Computed values

Calculations on antiperovskite Ca$_3$OSn (Pm$\bar{3}$m, No. 221) (under uniaxial strain of -1.5% in the [111] direction) with r2SCAN+SOC yield an energy relative to the unstrained cell of 1.916 meV/atom and a uniaxial stress, positive in tension of -1.935 GPa.
Calculations on 2H-tungsten disulfide (P6$_3$/mmc, No. 194) (+2.25% uniaxial deformation along [11$\bar{2}$0], cell otherwise fixed) with rev-vdW-DF2 yield an energy relative to the unstrained cell of 6.277 meV/atom and a uniaxial stress, positive in tension of 5.014 GPa.
Calculations on In2GaP2As (I-4m2) (+1.5% biaxial strain in the (001) plane) with GFN1-xTB (tight binding) yield an energy relative to the unstrained cell of 2.569 meV/atom and a mean in-plane stress, positive in tension of 1.060 GPa.
Calculations on BeS (P42/mnm) (+1% uniaxial strain along [001]) with GGA-PBEsol yield an energy relative to the unstrained cell of 0.675 meV/atom and a uniaxial stress, positive in tension of 1.609 GPa.
Calculations on PNO (I212121) (+1.6% uniaxial strain along [100], other dimensions held) with r2SCAN+D4 yield an energy relative to the unstrained cell of 1.323 meV/atom and a uniaxial stress, positive in tension of 2.167 GPa.
With r2SCAN meta-GGA, we obtain for alpha′-Ag$_3$In (under uniaxial strain of +1% in the [111] direction) (remark: doubtful: the k-mesh, or the interpolation on it, may be too coarse) an energy relative to the unstrained cell of -0.061 meV/atom and a uniaxial stress, positive in tension of 0.292 GPa.
With vdW-DF-C09, we obtain for Hf$_2$S$_3$Se$_3$Sn (P3m1, No. 156) ((0001) in-plane biaxial strain of +3%, no out-of-plane cell relaxation) an energy relative to the unstrained cell of 19.75 meV/atom and a mean in-plane stress, positive in tension of 4.311 GPa.
With GGA-PBEsol, we obtain for RbY2InS4 (P-6m2) (+2% biaxial strain in the (11-20) plane) an energy relative to the unstrained cell of 5.896 meV/atom and a mean in-plane stress, positive in tension of 1.822 GPa.